Simulation summary

AuCu2La8 [C2/m, monoclinic] was studied in r2SCAN, where its interband ε_2 at 0.5 eV equals 92, its interband ε_2 at 0.75 eV equals 66, its interband ε_2 at 1 eV equals 51, its interband ε_2 at 1.25 eV equals 40, its interband ε_2 at 1.5 eV equals 33 and its interband ε_2 at 2 eV equals 23.